First-principles data

Q: What does rev-vdW-DF2 give for one ruthenium atom incorporated on the molybdenum sublattice of tetragonal MoSi2 at 5.0 Å below the silicon-terminated (112) face (remark: this method missed its lab check on pure metals)?
A: The substitution energy of Ru for Mo relative to bulk Ru and bulk Mo is 0.07 eV.